formula, space group, theory, remark, formation energy [eV/atom]
YHg2Ga2, I4/mmm, PET-OMat-S (machine-learned potential), -, -0.19
Ni2Co3Ga, Cmmm, DFT-r2SCAN, doubtful: it includes the strain energy of another functional's geometry, -0.07
Au₂SnBi, "P3m1, no. 156", r2SCAN+D3(BJ), doubtful: it includes the strain energy of another functional's geometry, -0.07
AuGaS₂, "I4̄2d, no. 122", DFT-PBEsol, -, -0.37
MgHf₃Ir₂NiIn₂, "Amm2, no. 38", mBEEF, doubtful: it includes the strain energy of another functional's geometry, -0.61
IrCoSi₄, "R3̄m, no. 166", MACE-MPA-0 (machine-learned potential), -, -0.48
MnFe, P-3m1, DFT-PBEsol, -, 0.03
CrCu₃Te₄, "P4̄3m, no. 215", MACE-MPA-0 (machine-learned potential), -, -0.13